Crystal & Symmetry & Theory & Remark & Result \\
\hline
Al$_4$GaInP$_6$ & P1 & sX-LDA & doubtful & conduction-band effective mass 0.32 m0 \\
CsTlBr$_2$ & R$\bar{3}$m, No. 166 & DSH & - & theoretical largest energy gap near the Fermi level 5.456 eV; theoretical HOMO-LUMO energy gap ΔE$_{HL}$ 5.456 eV \\